Calculated properties

formula, space group, case, method, remark, result
Y2Sc3Al3N8, No. 25, -, PET-OMat-S (machine-learned potential), -, maximum zone-centre vibrational frequency of the computational cell 711.9 1/cm
fct CoPt, -, "neutral Vac_{Co}, supercell size: 32 atoms", DFT-PBEsol, doubtful, net μ_spin per cell 35.43 μB
Ga2NP, No. 156, "neutral N_{P} (site 2 of 3), supercell size: 36 atoms", DFT-PBEsol, -, mean outward relaxation of the nearest neighbours around the defect -0.295 Å; largest host-atom relaxation distance 0.380 Å
SiGe2N4, No. 122, "neutral Vac_{Si}, 28-atom cell, chemical potentials of the pure elements", DFT-r2SCAN, -, formation energy 10.50 eV